Q: What does r2SCAN give for B1 silicon carbide (remark: doubtful: it includes the strain energy of another functional's geometry)?
A: The energy relative to the P63mc (form 1) structure is 854.7 meV/atom.